Calculated properties

At the DFT (PBEsol) level, Cu self-diffusion along the Σ11 (332)[1-10] symmetric tilt grain boundary in fcc Cu (remark: the same calculation in r2SCAN missed its lab check) shows an activation energy including any defect formation (along [1-10]) of 1.19 eV, an activation energy including any defect formation (along [11-3]) of 1.51 eV and an activation energy in the easiest direction minus the bulk's of -0.88 eV.